Task: estimate the PBE0-D3(BJ)//ωB97X-D3(BJ) result for gaseous ZrI (name: zirconium monoiodide) (remark: not checked against measurements; a ground state's spin is unsure; probably a little low, as the bonds to iodine come out too short).
Answer: vertical electron affinity EA_v 0.96 eV